formula	symmetry	method	volume [Å³/atom]
HfMnN2	P4/mmm	r²SCAN	10.9